Calculated properties

clean c-TaN(100) with a distorted structure, Zr atom (bonded to 3 N and 5 C, and to N of the surface) of intact adsorbed ZrCp(NMe2)3, θ = 0.65 nm⁻² by PBEsol ΔSCF on r²SCAN+rVV10 geometries (remark: its lab check passed, but had no case like this; the thin slab distorts; the surface is metastable, as it has a lower form; the slab is probably too thin, so it may be 0.4 eV off; its calibration, in a metal, may not carry over; less sure for a transition metal in a compound) -> E<sub>B</sub>(Zr 3d5/2) (E<sub>F</sub> = 0, calibrated to one experimental line) 180.40 eV
hydroxylated (-111) face of monoclinic-phase ZrO<sub>2</sub> bearing 4.5 bridging OH groups per square nanometer, surface Zr atom (bonded to 6 O, and to C of the adsorbate; 1.2 Å below the adsorbate-free surface's top heavy atom) beside the adsorbed product of the step O-Zr(NMe2)3* → O-Zr(NMe2)(NMeCH2)* + HNMe2 (earlier: Zr(NMe2)4 binds at O-H and loses NMe2 as HNMe2), θ = 0.75 nm⁻² by HSE06 ΔSCF on r²SCAN+rVV10 geometries (remark: its lab check passed, but had no case like this; its calibration, in a metal, may not carry over; the product may have lower forms; less sure for a transition metal in a compound) -> Zr 3d5/2 core ionization energy (relative to the vacuum level of the surface with no adsorbate, calibrated using one experimental peak) 186.15 eV
hydroxylated wurtzite ZnO(10-10), with 3.0 terminal OH, 3.0 bridging OH and 3.0 H2O per nm², Zr atom (in Cl3Zr; bonded to 3 Cl, and to 3 O of the surface) of the adsorbed product of the step O-H* + ZrCl4 → O-ZrCl3* + HCl, coverage 0.75 per nm² by HSE06 ΔSCF on r²SCAN+rVV10 geometries (remark: its lab check passed, but had no case like this; its calibration, in a metal, may not carry over; the product may have lower forms; less sure, as electrons probably drifted into a level that the hole pulls down; less sure for a transition metal in a compound) -> Zr 3d5/2 core ionization energy (relative to the vacuum level of the surface with no adsorbate, calibrated using one experimental peak) 187.03 eV
TiN(111), with a full layer of NH in the places of the next N, Zr atom (in C6H18N3Zr; bonded to 3 N, and to 3 N of the surface) of the adsorbed product of the step N-H* + Zr(NMe2)4 → N-Zr(NMe2)3* + HNMe2, coverage 1.08 per nm² by RPBE ΔSCF on r²SCAN+rVV10 geometries (remark: its lab check passed, but had no case like this; an idealized termination; its calibration, in a metal, may not carry over; the product may have lower forms; less sure for a transition metal in a compound) -> E<sub>B</sub>(Zr 3d5/2) (E<sub>F</sub> = 0, calibrated to one experimental line) 180.47 eV
OH-covered β-Ga<sub>2</sub>O<sub>3</sub>(010) (terminal hydroxyl density 5.8 nm⁻², bridging hydroxyl density 5.8 nm⁻²), Zr atom (in C9H17N2Zr; bonded to 2 N and 5 C, and to 3 O of the surface) of the adsorbed product of the step O-H* + ZrCp(NMe2)3 → O-Zr(C5H5)(NMe2)2* + HNMe2, θ = 0.73 nm⁻² by PBEsol ΔSCF on r²SCAN+rVV10 geometries (remark: its lab check passed, but had no case like this; its calibration, in a metal, may not carry over; the product may have lower forms; less sure for a transition metal in a compound) -> Zr 3d5/2 core ionization energy (relative to the vacuum level of the surface with no adsorbate, calibrated using one experimental peak) 185.83 eV